Calculated properties

Formula	Space group	System	Method	HSE06 exfoliation energy without dispersion correction [meV Å⁻²]
CoMoC2O4N2H8	P21/c	scheme: MBD-FI, parts: layers	HSE06 without dispersion (on r2SCAN+rVV10's structures)	-0.7
kalicinite (KHCO3)	-	scheme: MBD-FI, parts: layers	HSE06 without dispersion (on r2SCAN+rVV10's structures)	34.4
β-HfNBr	-	scheme: MBD-FI, parts: layers	HSE06 without dispersion (on r2SCAN+rVV10's structures)	-2.7
Bi2OSe2	P4/nmm	scheme: MBD-FI, parts: layers	HSE06 without dispersion (on r2SCAN+rVV10's structures)	9.9
SbSe2	#12	scheme: MBD-FI, parts: layers	HSE06 without dispersion (on r2SCAN+D4's structures)	2.0
SrPbO2	P21/m	scheme: MBD-FI, parts: layers	HSE06 without dispersion (on r2SCAN+rVV10's structures)	-3.5
ZnN2H4Te	#4	scheme: MBD-FI, parts: layers	HSE06 without dispersion (on r2SCAN+D4's structures)	8.3
AgBiO2	#11	scheme: MBD-FI, parts: layers	HSE06 without dispersion (on r2SCAN+D4's structures)	6.9
CrSiTe3	#148	scheme: MBD-FI, parts: layers	HSE06 without dispersion (on r2SCAN+rVV10's structures)	-0.9
Bi2MgTe4	#166	scheme: MBD-FI, parts: layers	HSE06 without dispersion (on r2SCAN+rVV10's structures)	1.2
Si2Te	#2	scheme: MBD, parts: layers	HSE06 without dispersion (on r2SCAN+U+rVV10's structures)	2.8
TiGeO3	#148	scheme: MBD-FI, parts: layers	HSE06 without dispersion (on r2SCAN+U+rVV10's structures)	-2.1